| Compound | Symmetry | Functional | Spin polarization of the current (negative for minority spin) [%] | Minimum directional plasma frequency [eV] | Intraband plasma frequency maximised over crystal directions [eV] | Resistivity–mean free path product [10⁻¹⁶ Ω m²] | Resistivity–mean free path product along the most favorable axis [10⁻¹⁶ Ω m²] | (ρλ)_max (worst axis) [10⁻¹⁶ Ω m²] |
|---|---|---|---|---|---|---|---|---|
| ScHfAl | P63/mmc | r2SCAN | -17 | 2.70 | 3.87 | 16.7 | 11.5 | 21.6 |
| hexagonal NbS | #187 | r2SCAN | 0.00 | 5.50 | 7.13 | 8.2 | 6.3 | 9.7 |
| hexagonal Os2Pa | #194 | r2SCAN | 0.00 | 2.35 | 2.90 | 15.3 | 12.3 | 17.4 |
| orthorhombic Cu3AsS2 | #44 | r2SCAN | 0.00 | 3.36 | 4.88 | 13.2 | 9.2 | 18.0 |